DFT results

Formula & Symmetry & Functional & Formation energy per atom [eV per atom] \\
\hline
orthorhombic V2WMoSi8 & Cmm2 & DFT (PBEsol) & -0.5 \\